MoSi7C8 (I-4m2), B substituting for Si (site 1 of 2), 1 in 14 / TM (remark: doubtful: it includes the strain energy of another functional's geometry) / ΔE_sub: 0.92 eV
spinel ZnGa₂O₄, Zn-site Ni (NiZn), substituted fraction x = 1/4 / HSE06 (remark: doubtful: it includes the strain energy of another functional's geometry) / ΔE_sub: 1.07 eV
stannite Cu₂HgGeS₄ (No. 121), Ge-site Te (TeGe), substituted fraction x = 1/4 / r2SCAN / ΔE_sub: 2.57 eV
rhombohedral Ba₂LaTaO₆ (No. 148), La-site Zr (ZrLa), substituted fraction x = 1/4 / r2SCAN+rVV10 (remark: doubtful) / net spin magnetic moment per cell: 0.333 μ_B / largest local magnetic moment (spin contribution): 0.062 μ_B
orthorhombic CaTi₂InGa₃ (No. 42) / SCAN+rVV10 / formation energy: -0.48 eV atom⁻¹
monoclinic Y₆SbTe₃S₂ (No. 12) / PET-MAD-S 1.6 (machine-learned potential) / bulk modulus K: 66 GPa
tetragonal Fr₂PtH₂ (No. 139), Pt-site Co (CoPt), substituted fraction x = 1/5 / HISS (remark: doubtful: the moment doesn't fit the electron count, so bands are partly filled on this k-mesh) / computed maximum bandgap in the neighbourhood of the Fermi energy: 2.098 eV / computed energy gap between occupied and unoccupied states: 0.000 eV / net spin magnetic moment per cell: 2 μ_B / largest local magnetic moment (spin contribution): 1.488 μ_B
In3GaAl4N8 (Cm) / HSE06 / computed maximum bandgap in the neighbourhood of the Fermi energy: 2.301 eV / computed energy gap between occupied and unoccupied states: 2.301 eV
tetragonal MgCd₂ZnSe₄ (No. 111), neutral Mg vacancy (VMg), 32 atoms per supercell / DSH / computed energy gap between occupied and unoccupied states: 0.000 eV
monoclinic Hf₅TiRh₈In₂ (No. 10) / PBEsol / near-Fermi-level density of states (DOS, window half-width ≈ 0.4 eV): 0.726 states/eV per atom / mixing enthalpy with respect to R3̄m Hf₃Rh₄In and R3̄m Ti₃Rh₄In: 2.682 meV/atom
Cd2SnGeP4 (I-4), (100) surface, 14.5 Å film / PET-MAD-S 1.6 (machine-learned potential) / surface energy: 0.80 J/m²
AuBe5-type UNi₅ / r2SCAN / lattice parameter along the a axis: 6.696 Å [measured: a = 6.783 Å (PdBe5 type)]